Simulation summary

With r2SCAN+rVV10, we obtain for tetragonal Cs5Ca2Sn2Cl13 [No. 107] a mean atomic volume of 33 Å³/atom. With HSE06, we obtain for CsTmS2 [P63/mmc] (remark: 4f levels left out) a computed minimum direct energy gap of 3.76 eV. With r2SCAN+rVV10, we obtain for rhombohedral Pb3Te4 [No. 166] a formation enthalpy of -0.3 eV atom⁻¹. With r²SCAN, we obtain for orthorhombic NiPtGe [No. 62] an E_compound − E_competing phases of 30 meV atom⁻¹. With G0W0 from r2SCAN (with r2SCAN's spin-orbit coupling added), we obtain for hexagonal Bi2Si3O9 [No. 176] a computed minimum direct band gap (G0W0+SOC) of 5.83 eV and a computed direct QP gap minus fundamental QP gap (G_0W_0, SOC included) of 0.00 eV. With r²SCAN, we obtain for Sc2Ag [Pnma] a D_calc of 5.04 g/cc, a crystal binding energy relative to isolated atoms of 3.84 eV atom⁻¹ and a total DOS at the Fermi energy of 0.71 per eV per atom. Calculations on the (001) surface plane of tetragonal YCuOSe [No. 129] with learned potential, on a structure that it relaxed and DFT didn't yield an E_ads of CO (MLIP energy and geometry, no DFT relaxation) of -0.50 eV. With the learned potential PET-MAD, at its own relaxed structure and not DFT's, we obtain for orthorhombic RbNa2BaH5 [No. 38] a MLIP-relaxed volume of 17.86 Å³/atom, a MLIP formation energy (MLIP-relaxed structures) of -0.378 eV atom⁻¹ and a ΔE_MLIP vs. competing phases (all phases MLIP-relaxed) of 26 meV atom⁻¹. Calculations on the (410) surface of Li2BaO2 [Pnma] with r²SCAN yield an ionization potential (IP) of 3.5 eV. With r2SCAN+rVV10, we obtain for BaInGeH [P63mc] a D_calc of 5.47 g/cc and a crystal binding energy relative to isolated atoms of 3.38 eV atom⁻¹. Calculations on orthorhombic Li2MgGeO4 [No. 31] with r²SCAN yield a mean atomic volume of 11 Å³/atom. Calculations on tetragonal BaNi2As2 [No. 139] with GGA-PBE yield a formation enthalpy of -0.7 eV atom⁻¹.